| compound | method | remark | result |
|---|---|---|---|
| a single Cl adatom on Rh(110) | transition-state theory on PBEsol | the same calculation in r2SCAN+rVV10 missed its lab check on barriers | hop frequency per pathway in the easiest direction at 25 °C 1e+08 s⁻¹; hop frequency per pathway in the easiest direction at 100 °C 9.1e+08 s⁻¹; hop frequency per pathway in the easiest direction at 250 °C 1.1e+10 s⁻¹; hop frequency per pathway in the easiest direction at 400 °C 4.4e+10 s⁻¹ |
| F adatom on W(100) | transition-state theory on r2SCAN+rVV10 | this method missed its lab check on barriers; the slab's magnetism may be an artefact; the prefactor is assumed, and may be tenfold off | hop frequency per pathway in the easiest direction at 25 °C 7.9e+10 s⁻¹; hop frequency per pathway in the easiest direction at 100 °C 2.4e+11 s⁻¹ |
| single Ga atom adsorbed on graphene | transition-state theory on rev-vdW-DF2 with r2SCAN+rVV10's prefactor | the same calculation in r2SCAN+rVV10 missed its lab check on barriers | hop frequency per pathway in the easiest direction at 25 °C 4.7e+10 s⁻¹ |
| single-atom B on monolayer h-BN | transition-state theory on r2SCAN+rVV10 | this method missed its lab check on barriers | hop frequency per pathway in the easiest direction at 25 °C 2e+08 s⁻¹; hop frequency per pathway in the easiest direction at 100 °C 1.9e+09 s⁻¹; hop frequency per pathway in the easiest direction at 250 °C 2.5e+10 s⁻¹; hop frequency per pathway in the easiest direction at 400 °C 1.1e+11 s⁻¹ |
| C adatom on Ir(100) | transition-state theory on r2SCAN+rVV10 | this method missed its lab check on barriers | hop frequency per pathway in the easiest direction at 25 °C 9e-06 s⁻¹; hop frequency per pathway in the easiest direction at 100 °C 0.036 s⁻¹; hop frequency per pathway in the easiest direction at 250 °C 450 s⁻¹; hop frequency per pathway in the easiest direction at 400 °C 82000 s⁻¹ |
| Co adatom on Ni(100) | transition-state theory on r2SCAN+rVV10 with RPBE's prefactor | this method missed its lab check on barriers | hop frequency per pathway in the easiest direction at 25 °C 1.4 s⁻¹; hop frequency per pathway in the easiest direction at 100 °C 470 s⁻¹; hop frequency per pathway in the easiest direction at 250 °C 340000 s⁻¹; hop frequency per pathway in the easiest direction at 400 °C 1.3e+07 s⁻¹ |
| a single Cl adatom on Mg(0001) | transition-state theory on PBEsol with r2SCAN+rVV10's prefactor | the same calculation in r2SCAN+rVV10 missed its lab check on barriers; only a scale, as the barrier is under 3 kT | hop frequency per pathway in the easiest direction at 400 °C 2.4e+11 s⁻¹ |
| a single Ag adatom on monolayer MoSe2 | transition-state theory on rev-vdW-DF2 with r2SCAN+rVV10's prefactor | the same calculation in r2SCAN+rVV10 missed its lab check on barriers; only a scale, as the barrier is under 3 kT | hop frequency per pathway in the easiest direction at 25 °C 7.3e+10 s⁻¹; hop frequency per pathway in the easiest direction at 100 °C 1.2e+11 s⁻¹; hop frequency per pathway in the easiest direction at 250 °C 2.2e+11 s⁻¹; hop frequency per pathway in the easiest direction at 400 °C 3.1e+11 s⁻¹ |
| a single Zr adatom on bare TaC(100) | transition-state theory on rev-vdW-DF2 with r2SCAN+rVV10's prefactor | the same calculation in r2SCAN+rVV10 missed its lab check on barriers; only a scale, as the barrier is under 3 kT | hop frequency per pathway in the easiest direction at 250 °C 9.6e+10 s⁻¹; hop frequency per pathway in the easiest direction at 400 °C 1.7e+11 s⁻¹ |
| a single Sn adatom on TiN(111), with a full layer of NH in the places of the next N | transition-state theory on r2SCAN+rVV10 | this method missed its lab check on barriers; an idealized termination | hop frequency per pathway in the easiest direction at 25 °C 530 s⁻¹; hop frequency per pathway in the easiest direction at 100 °C 51000 s⁻¹; hop frequency per pathway in the easiest direction at 250 °C 9.3e+06 s⁻¹; hop frequency per pathway in the easiest direction at 400 °C 1.7e+08 s⁻¹ |
| isolated Au adatom on Pt(111) under 1.5% biaxial compressive strain | transition-state theory on RPBE with r2SCAN+rVV10's prefactor | not checked against measurements | hop frequency per pathway in the easiest direction at 25 °C 4.5e+09 s⁻¹; hop frequency per pathway in the easiest direction at 100 °C 1.4e+10 s⁻¹; hop frequency per pathway in the easiest direction at 250 °C 5.3e+10 s⁻¹ |
| a single Sn adatom on Os(0001) | transition-state theory on RPBE with r2SCAN+rVV10's prefactor | the same calculation in r2SCAN+rVV10 missed its lab check on barriers; only a scale, as the barrier is under 3 kT | hop frequency per pathway in the easiest direction at 250 °C 1.6e+11 s⁻¹; hop frequency per pathway in the easiest direction at 400 °C 2.7e+11 s⁻¹ |
| single germanium adatom supported on monolayer SnS$_{2}$ in the 1T phase | transition-state theory on PBEsol with r2SCAN+rVV10's prefactor | the same calculation in r2SCAN+rVV10 missed its lab check on barriers | hop frequency per pathway in the easiest direction at 25 °C 750000 s⁻¹; hop frequency per pathway in the easiest direction at 100 °C 1.7e+07 s⁻¹; hop frequency per pathway in the easiest direction at 250 °C 5.7e+08 s⁻¹; hop frequency per pathway in the easiest direction at 400 °C 4.1e+09 s⁻¹ |
| single Al adatom on Al(111) with 25% of the surface-layer atoms replaced by Ga | transition-state theory on r2SCAN+rVV10 | not checked against measurements; the added element's arrangement is assumed; only a scale, as the barrier is under 3 kT | hop frequency per pathway in the easiest direction at 25 °C 2.1e+11 s⁻¹; hop frequency per pathway in the easiest direction at 100 °C 3.6e+11 s⁻¹; hop frequency per pathway in the easiest direction at 250 °C 6.6e+11 s⁻¹; hop frequency per pathway in the easiest direction at 400 °C 9.2e+11 s⁻¹ |
| Bi monomer on bare GaAs(110) | transition-state theory on HSE06//r2SCAN+rVV10 with r2SCAN+rVV10's prefactor | the same calculation in r2SCAN+rVV10 missed its lab check on barriers | hop frequency per pathway in the easiest direction at 25 °C 1.3e+06 s⁻¹; hop frequency per pathway in the easiest direction at 100 °C 2.2e+07 s⁻¹; hop frequency per pathway in the easiest direction at 250 °C 5.3e+08 s⁻¹; hop frequency per pathway in the easiest direction at 400 °C 3.1e+09 s⁻¹ |
| Pt adatom on Nb(110) | transition-state theory on RPBE with r2SCAN+rVV10's prefactor | the same calculation in r2SCAN+rVV10 missed its lab check on barriers | hop frequency per pathway in the easiest direction at 25 °C 1500 s⁻¹; hop frequency per pathway in the easiest direction at 100 °C 91000 s⁻¹; hop frequency per pathway in the easiest direction at 250 °C 9.6e+06 s⁻¹; hop frequency per pathway in the easiest direction at 400 °C 1.3e+08 s⁻¹ |